Computed values

crystal	symmetry	theory	result
Ca2ZnIn2	C2/m	r2SCAN meta-GGA	stiffness matrix element C44 32.3 GPa; stiffness matrix element C55 26.1 GPa; stiffness matrix element C66 22.8 GPa; stiffness matrix element C15 2.8 GPa; stiffness matrix element C25 1.6 GPa; stiffness matrix element C35 2.3 GPa
orthorhombic Li3CrF6	Pna21	r2SCAN+U	stiffness matrix element C44 41.0 GPa; stiffness matrix element C55 28.9 GPa; stiffness matrix element C66 32.4 GPa
monoclinic KNdSiS4	P21	r2SCAN+rVV10	stiffness matrix element C46 -0.8 GPa
monoclinic Ti3CO3	P21/m	r2SCAN meta-GGA	stiffness matrix element C46 -15.0 GPa
GaP3O9	Cc	r2SCAN meta-GGA	stiffness matrix element C46 -0.2 GPa
orthorhombic Nb2O2(SO4)3	Pna21	r2SCAN meta-GGA	stiffness matrix element C11 100 GPa; stiffness matrix element C12 54.8 GPa; stiffness matrix element C13 10.7 GPa; stiffness matrix element C22 105 GPa; stiffness matrix element C23 17.9 GPa; stiffness matrix element C33 47.7 GPa
AgVP2Se6	P1	r2SCAN+rVV10	stiffness matrix element C44 8.5 GPa; stiffness matrix element C55 8.0 GPa; stiffness matrix element C66 25.6 GPa; stiffness matrix element C14 -0.4 GPa; stiffness matrix element C15 -0.5 GPa; stiffness matrix element C16 -1.7 GPa
monoclinic Sr2EuMoO6	P21/c	r2SCAN meta-GGA	stiffness matrix element C11 197 GPa; stiffness matrix element C12 108 GPa; stiffness matrix element C13 85.7 GPa; stiffness matrix element C22 194 GPa; stiffness matrix element C23 78.7 GPa; stiffness matrix element C33 218 GPa
tetragonal Hf2TaFe3	P4/mmm	r2SCAN meta-GGA	stiffness matrix element C11 331 GPa; stiffness matrix element C12 96.1 GPa; stiffness matrix element C13 104 GPa; stiffness matrix element C33 309 GPa; stiffness matrix element C44 62.5 GPa; stiffness matrix element C66 65.4 GPa
triclinic C14H26CdN2O12	P-1	r2SCAN+rVV10	stiffness matrix element C44 24.2 GPa; stiffness matrix element C55 7.3 GPa; stiffness matrix element C66 4.7 GPa; stiffness matrix element C14 -3.3 GPa; stiffness matrix element C15 1.7 GPa; stiffness matrix element C16 1.2 GPa
monoclinic Ba5SrTe6	C2/m	r2SCAN+rVV10	stiffness matrix element C44 27.8 GPa; stiffness matrix element C55 27.9 GPa; stiffness matrix element C66 20.1 GPa; stiffness matrix element C15 -11.0 GPa; stiffness matrix element C25 11.0 GPa; stiffness matrix element C35 0.0 GPa
orthorhombic ScB12C2	Imma	r2SCAN meta-GGA	stiffness matrix element C11 564 GPa; stiffness matrix element C12 54.2 GPa; stiffness matrix element C13 88.6 GPa; stiffness matrix element C22 593 GPa; stiffness matrix element C23 48.7 GPa; stiffness matrix element C33 670 GPa
Sr2SnGe	P21/m	r2SCAN meta-GGA	stiffness matrix element C46 5.1 GPa
tetragonal CaHfTiPt2	I-4m2	r2SCAN meta-GGA	stiffness matrix element C11 181 GPa; stiffness matrix element C12 87.3 GPa; stiffness matrix element C13 94.7 GPa; stiffness matrix element C33 161 GPa; stiffness matrix element C44 35.1 GPa; stiffness matrix element C66 51.1 GPa
rhombohedral BaAg4In2Al	R-3m	r2SCAN meta-GGA	stiffness matrix element C11 97.6 GPa; stiffness matrix element C12 59.1 GPa; stiffness matrix element C13 25.7 GPa; stiffness matrix element C33 82.2 GPa; stiffness matrix element C44 10.3 GPa; stiffness matrix element C14 -8.1 GPa
orthorhombic TbWC2	Pnma	r2SCAN meta-GGA	stiffness matrix element C11 401 GPa; stiffness matrix element C12 140 GPa; stiffness matrix element C13 143 GPa; stiffness matrix element C22 311 GPa; stiffness matrix element C23 155 GPa; stiffness matrix element C33 383 GPa